a 2-atom Sn cluster on CH3-terminated Si(111), with one CH3 per top-layer Si atom (best structure from the search, no reaction with the substrate) was studied in rev-vdW-DF2 (remark: the same calculation in r2SCAN+rVV10 missed its lab check; the program warned about an electronic state), where its binding energy per atom against free atoms (positive if bound) equals 1.47 eV.